Computed values

Within optB88-vdW//r2SCAN+rVV10, an inhibitor layer of butylsilane (bound by SiH3(nBu) + H* → SiC4H11* + H2) on amorphous HfO$_{2}$ surface with an OH density of 6.7 nm⁻² (A = 1.19 nm² per cell) (remark: r2SCAN+rVV10 missed its lab check on layers' densities and losses; one patch of a glass that a learned potential made; this layer may not form) is found to have a saturation coverage, until sites run out or further molecules gain over 0.6 eV less than the first of 4.2 molecules per nm².